DFT results

CuFeSc2O5 (space group P63/mmc, #194) | r2SCAN+U, by a search for non-collinear orders | net moment with spins free to turn 0.00 μB per formula unit